DFT results

With DFT (PBEsol), we obtain for NaRu₄O₈ (space group No. 87) an electrical resistivity of a square nanowire 8 nm wide at room temperature of 103.1 μΩ-cm.

Calculations on Ta₂BSe₂ (space group No. 164) with DFT (PBEsol) yield an electrical resistivity of a square nanowire 8 nm wide at room temperature of 50.6 μΩ-cm.